| compound | space group | system | theory | remark | result |
|---|---|---|---|---|---|
| LaIrSi₃(100) surface | I4mm, No. 107 | 4.3 Å thin film | r2SCAN+rVV10 | - | density of states within about 0.2 eV of the Fermi level 0.575 states/eV per atom |
| Nb(110) surface | Im3̄m, No. 229 | 9.4 Å thin film | DFT-PBE | - | density of states within about 0.2 eV of the Fermi level 1.351 states/eV per atom |
| RuWN₂ | P3m1, No. 156 | - | DFT-PBE | - | density of states within about 0.2 eV of the Fermi level 0.552 states/eV per atom; mean Fermi velocity 3.839 10⁵ m/s |
| TiCrS₄ | P2/m, No. 10 | - | DFT-r2SCAN | - | density of states within about 0.2 eV of the Fermi level 0.348 states/eV per atom; spin polarisation near the Fermi level 59.35 %; largest spin moment on one atom 2.605 μB |
| PdNiGe₂ | - | (100)-cut slab, thickness: approx. 9 Å, indexing: ordered cell, substitution: Co for outermost Ni | DFT-r2SCAN | - | density of states within about 0.2 eV of the Fermi level 0.494 states/eV per atom |
| PtSn₄ | Ccce, No. 68 | - | DFT-PBE | - | density of states within about 0.2 eV of the Fermi level 0.310 states/eV per atom |
| RuNi | - | (101)-cut slab, ~8 Å thick ({111} of the parent cubic lattice), outermost Ni replaced by Cu | DFT-PBE | - | density of states within about 0.2 eV of the Fermi level 1.309 states/eV per atom |
| Cu₂AlN₂I(100) surface | I4̄m2, No. 119 | 7.6 Å thin film | DFT-PBEsol | - | density of states within about 0.2 eV of the Fermi level 0.649 states/eV per atom |
| AlCo(112̄0) surface | P6̄m2, No. 187 | 6.8 Å thin film | DFT-PBEsol | - | density of states within about 0.2 eV of the Fermi level 0.949 states/eV per atom; spin polarisation near the Fermi level -31.64 %; largest spin moment on one atom 1.013 μB |
| ordered Ta₀.₅Nb₀.₅P(100) surface | Imm2, No. 44 | 6.6 Å thin film | DFT-PBE | - | density of states within about 0.2 eV of the Fermi level 0.641 states/eV per atom |
| 4H-Cu(0001) surface | - | 6.2 Å thin film | PBEsol+D3(BJ) | doubtful | density of states within about 0.2 eV of the Fermi level 0.343 states/eV per atom |
| PdNiGeSi | Pmm2, No. 25 | - | DFT-PBEsol | - | density of states within about 0.2 eV of the Fermi level 0.297 states/eV per atom; mean Fermi velocity 6.207 10⁵ m/s; shear modulus (Hill average) 49.34 GPa; Young's modulus (Hill average) 134.4 GPa; Poisson's ratio (Hill average) 0.362; longitudinal speed of sound in a polycrystal 5.271 km/s |
| ordered Hf₀.₅Ti₀.₅Si₂(010) surface | Amm2, No. 38 | 7.2 Å thin film | DFT-PBE | - | density of states within about 0.2 eV of the Fermi level 0.704 states/eV per atom |
| YPb₃ | Pm3̄m, No. 221 | - | DFT-PBE | doubtful | density of states within about 0.2 eV of the Fermi level 0.573 states/eV per atom |
| NiAg₃(110) surface | P4/mmm, No. 123 | 8.0 Å thin film | DFT-PBE | doubtful | density of states within about 0.2 eV of the Fermi level 0.635 states/eV per atom |
| VNbO₄ | I4̄m2, No. 119 | - | DFT-PBEsol | - | density of states within about 0.2 eV of the Fermi level 0.589 states/eV per atom; spin polarisation near the Fermi level 89.86 %; largest spin moment on one atom 1.336 μB |
| MnP-type ZrTe(100) surface | - | 7.4 Å thin film | DFT-PBE | - | density of states within about 0.2 eV of the Fermi level 0.675 states/eV per atom |
| Fe₂PtNi(110) surface | Pmmm, No. 47 | 4.2 Å thin film | WC | - | density of states within about 0.2 eV of the Fermi level 1.154 states/eV per atom; spin polarisation near the Fermi level -61.28 %; largest spin moment on one atom 2.927 μB |
| MnCu₂ | P3̄m1, No. 164 | - | DFT-r2SCAN | - | density of states within about 0.2 eV of the Fermi level 0.960 states/eV per atom; mean Fermi velocity 3.630 10⁵ m/s |
| NiCu₂(100) surface | C2/m, No. 12 | 11.4 Å thin film | DFT (LDA) | - | density of states within about 0.2 eV of the Fermi level 0.951 states/eV per atom |
| CuSe₂ | Pnnm, No. 58 | - | PBE+D3(BJ) | - | density of states within about 0.2 eV of the Fermi level 0.497 states/eV per atom |
| CrB-type CaSi | - | - | rVV10 | - | density of states within about 0.2 eV of the Fermi level 0.442 states/eV per atom; mean Fermi velocity 3.694 10⁵ m/s |
| HfTi₂(112̄0) surface | P6̄m2, No. 187 | 4.7 Å thin film | DFT-PBEsol | - | density of states within about 0.2 eV of the Fermi level 1.936 states/eV per atom |
| ordered NiGe₀.₅Si₀.₅(100) surface | P2₁, No. 4 | 4.5 Å thin film | DFT-r2SCAN | - | density of states within about 0.2 eV of the Fermi level 0.382 states/eV per atom |